{"formula": "tetragonal Mg₂PdZn", "sg": "P4/mmm", "case": "uniaxial strain ε = -1% along [110]", "xc": "DFT-LDA", "density of states within about 0.2 eV of the Fermi energy [states/eV per atom]": 0.296, "E_strain [meV per atom]": 0.697, "tension-positive uniaxial stress [GPa]": -1.197}
{"formula": "tetragonal TeMoO₆", "sg": "P4/mmm", "xc": "GGA-PBE", "remark": "doubtful: the average over energy may be far from the value at the Fermi level itself, and can even change the other way", "density of states within about 0.2 eV of the Fermi energy [states/eV per atom]": 0.125}
{"formula": "Fe3Co", "sg": "Cmmm", "case": "-1.5% uniaxial strain along [010]", "xc": "DFT-LDA", "density of states within about 0.2 eV of the Fermi energy [states/eV per atom]": 0.881, "Fermi-surface average of v_F [10⁵ m/s]": 3.151, "spin polarisation in the vicinity of the Fermi level [%]": -16.05, "largest single-site spin moment (m_max) [Bohr magnetons]": 2.471}
{"formula": "rhombohedral PbSiCSn", "sg": "R3m", "case": "keeping the GeSiCSn lattice", "xc": "PBE+rVV10L", "density of states within about 0.2 eV of the Fermi energy [states/eV per atom]": 0.322, "Fermi-surface average of v_F [10⁵ m/s]": 9.241}
{"formula": "rhombohedral TaNb₂V₂N₅", "sg": "R3m", "xc": "GGA-PBEsol", "density of states within about 0.2 eV of the Fermi energy [states/eV per atom]": 0.644}
{"formula": "Ag5CuSn2", "sg": "Pmm2", "case": "-0.5% uniaxial strain along [010]", "xc": "r²SCAN+D3(BJ)", "density of states within about 0.2 eV of the Fermi energy [states/eV per atom]": 0.262}
{"formula": "CuSnO2", "sg": "P4mm", "xc": "DFT-LDA", "density of states within about 0.2 eV of the Fermi energy [states/eV per atom]": 0.379, "Fermi-surface average of v_F [10⁵ m/s]": 3.732}
{"formula": "orthorhombic Fe₂CoPt₃Ni₂", "sg": "Cmmm", "xc": "WC", "density of states within about 0.2 eV of the Fermi energy [states/eV per atom]": 0.685, "spin polarisation in the vicinity of the Fermi level [%]": -38.25, "largest single-site spin moment (m_max) [Bohr magnetons]": 2.989}
{"formula": "orthorhombic ordered Ta₀.₅Nb₀.₅TiSi₂", "sg": "Pmmm", "case": "external pressure of 2.5 GPa", "xc": "GGA-PBEsol", "density of states within about 0.2 eV of the Fermi energy [states/eV per atom]": 0.541}
{"formula": "tetragonal KNaInHg", "sg": "P4/nmm", "xc": "GGA-PBE", "density of states within about 0.2 eV of the Fermi energy [states/eV per atom]": 0.586}
{"formula": "TaNbWC3", "sg": "P3m1", "case": "-0.75% uniaxial strain along [0001]", "xc": "GGA-PBEsol", "remark": "doubtful: the k-mesh, or the interpolation on it, may be too coarse", "density of states within about 0.2 eV of the Fermi energy [states/eV per atom]": 0.386}
{"formula": "tetragonal ZrCoNiSi₂", "sg": "I4̄m2", "xc": "GGA-PBE", "density of states within about 0.2 eV of the Fermi energy [states/eV per atom]": 0.680, "spin polarisation in the vicinity of the Fermi level [%]": 11.44, "largest single-site spin moment (m_max) [Bohr magnetons]": 0.382}